Calculated properties

[r2SCAN] lanthanum scandium selenide LaSc3Se6 [P21/m, no. 11]: electron density of states mass = 1.0 m_e, effective density of conduction states at 300 K = 2.6e+19 per cm³, distance to the next conduction band = 0.41 eV, hole mass = 0.49 m_e, hole density of states mass = 0.60 m_e, effective density of valence states at 300 K = 1.2e+19 per cm³